Computed values

crystal	symmetry	case	method	remark	result	measured
tantalum phosphide (TaP)	P21/m	-	r2SCAN	doubtful: the differences between the cells may be largely numerical noise or rounding	lattice parameter a 3.199 Å; unit-cell edge length c 4.746 Å; D_calc 11.33 g/cm^3; average bond length from Ta to its 7 closest atoms 2.622 Å	TaP (I41md): density 11.1 g/cm³
NiAs-type vanadium monosulfide	-	-	TPSS	-	density of states N(E) averaged over approximately EF ± 0.4 eV 0.813 states/eV per atom	-
RuTlF6	R-3	Co_Ru, substituted fraction x = 1/4	r2SCAN+rVV10	doubtful: the run may have ended in a false, metastable or unconverged electronic or spin state	net μ_spin per cell 13 μ_B; largest local spin magnetic moment μ_spin 3.181 μ_B	-
Pd5Sn2	Ibam	-	r2SCAN+D3(BJ)-ATM	-	density of states N(E) averaged over approximately EF ± 0.4 eV 0.361 states/eV per atom	-
BaGa3Al4	P4/mmm	-	LDA	doubtful	density of states N(E) averaged over approximately EF ± 0.4 eV 0.272 states/eV per atom	-
Mg2Zn4SeTe5	P3m1	neutral Zn-on-Te antisite (site 5 of 5), 36-atom cell	PBEsol	doubtful: the moment doesn't fit the electron count, so bands are partly filled on this k-mesh	net μ_spin per cell 1.127 μ_B; largest local spin magnetic moment μ_spin 0.132 μ_B	-
Nb20LiGa15	Amm2	-	SOGGA	-	density of states N(E) averaged over approximately EF ± 0.4 eV 0.542 states/eV per atom	-
KClF6 (11-20) surface	R-3	thickness t = 3.7 Å	r2SCAN	-	E_vac − E_VBM 8.42 eV	-
Ti5Ru6As	Immm	-	HSE06	-	density of states N(E) averaged over approximately EF ± 0.4 eV 0.383 states/eV per atom	-
BaAgZn2	R-3m	-	PBEsol	-	cell volume per atom 24.6 Å³ per atom	-
ordered Hf0.375Zr0.625N	P-1	O_N (site 2 of 4), substituted fraction x = 1/16	r2SCAN	-	density of states N(E) averaged over approximately EF ± 0.4 eV 0.302 states/eV per atom	-
TiPt2Cu	P4/mmm	Zn substituting for Cu, 1 in 8	r2SCAN	-	density of states N(E) averaged over approximately EF ± 0.4 eV 0.431 states/eV per atom	-
corundum-type indium oxide	-	Be_In, substituted fraction x = 1/12	r2SCAN	-	substitution energy E_sub 1.68 eV	-
InSiTe3	C2/m	two-dimensional (2D) nanosheet, 2 monolayers	TM	-	electron affinity 4.40 eV	-
L21 MnRh2Si	-	-	SOGGA	-	density of states N(E) averaged over approximately EF ± 0.4 eV 0.537 states/eV per atom; spin polarization near EF -7.15 %; largest local spin magnetic moment μ_spin 3.590 μ_B; MAE (positive for easy axis) 0.000 meV atom⁻¹; MAE per unit volume (positive for easy-axis anisotropy) 0.000 MJ/m³; atomic orbital magnetic moment (most magnetic element) 0.020 μ_B	-
Sc5Co (100) surface	C2/m	thickness t = 5.1 Å	PBEsol	-	surface energy σ 1.19 J/m²	-